{"compound": "SiO2 (silica)", "system": "(110) thin film, film thickness ~9 Å", "method": "optB88-vdW", "theoretical band gap [eV]": 3.56}
{"compound": "K2TaNbO6", "space_group": "P4/mmm", "system": "neutral H interstitial, 40-atom cell, from the pure elements", "method": "PBEsol", "formation energy [eV]": 3.00}
{"compound": "HfTiO4", "space_group": "I-4m2", "system": "N substituting for O (next to 1 Hf and 2 Ti), 1 in 20", "method": "LDA", "net spin moment of the cell [μB]": 1, "largest spin moment on one atom [μB]": 0.457}
{"compound": "6H-silicon carbide", "space_group": "P6_3mc", "system": "N_{C} (site 2 of 3), substitution level 1/24", "method": "WC", "remark": "doubtful: it includes the strain energy of another functional's geometry", "substitution energy [eV]": -0.76}